Computed values

Compound; Space group; Case; Theory; Remark; Result; experimental value
In3Ag2Co2Sb3; P3m1; -3.6% uniaxial strain along [1-100], other dimensions held; PET-OMat-S (machine-learned potential); -; "strain energy 9.083 meV atom⁻¹; uniaxial stress σ (positive in tension) -3.726 GPa"; -
SrScIr2Ga2; #164; -; GGA-PBEsol; -; V/N 19.8 A^3/atom; -
Ta4ReWTiMn; Pmm2; -; GGA-PBEsol; -; "volumetric mass density 15.70 g cm⁻³; mean nearest-neighbour distance 2.692 Å; cell parameter a 3.153 Å; lattice constant b 13.42 Å; unit-cell edge length c 8.974 Å; average distance from the Ti site to its 8 nearest neighbors 2.798 Å"; -
Sr2CdPBi; #11; using the Sr2ZnPBi cell parameters; HISS; -; calculated band gap E_g 0.87 eV; -
B4P3As; #38; using the B4P3Sb cell parameters; GGA-PBEsol; -; "Voigt–Reuss–Hill shear modulus 135.3 GPa; isotropic Young's modulus in the Voigt–Reuss–Hill (VRH) scheme 292.7 GPa; Voigt-Reuss-Hill Poisson ratio ν_VRH 0.082; v_L (polycrystal) 9.408 km s⁻¹; transverse acoustic velocity v_T in polycrystalline form 6.348 km s⁻¹"; -
RbY2TlSe4; #187; +2% biaxial strain parallel to (11-20); r²SCANh; -; calculated band gap E_g 2.72 eV; -
MnCu2Zn; P4/mmm; -1.5% biaxial strain in the (001) plane; GGA-PBEsol; -; "electronic density of states near the Fermi level (within about 0.4 eV) 0.662 states/eV per atom; largest local spin magnetic moment μ_spin 3.067 Bohr magnetons; strain energy 1.046 meV atom⁻¹; average in-plane normal stress (+ tensile, − compressive) -0.672 GPa"; -
ScLuO3; #167; -; SCAN; -; m_e* 0.68 m0; -
Co2Ag2Ir3; #8; +0.8% biaxial strain parallel to (001); HSE; doubtful: it relaxed to a cell whose proportions differ from the given one's by over 8%; calculated band gap E_g 0.00 eV; -
wolframite-type MnMoO4; P2/c; on the lattice of MgMoO4; HSE; -; "strong-absorption onset (α = 10 μm⁻¹) 1.920 eV; reflectance (589 nm) 35.22 %; index of refraction at 589 nm 3.681; extinction coefficient κ (λ = 589 nm) 0.904; index of refraction at 193 nm 2.168; extinction coefficient κ (λ = 193 nm) 1.372"; unstrained MnMoO4 (C2/m): refractive index 2.11 (mean index, strongly birefringent)
Y2Zr2O7 pyrochlore; -; under uniaxial strain of +1.2% in the [001] direction; GGA-PBEsol; -; "strain energy 1.460 meV atom⁻¹; uniaxial stress σ (positive in tension) 3.091 GPa"; -
ordered BeZnTe0.5S1.5; #8; -; r²SCAN; -; V/N 19.1 A^3/atom; -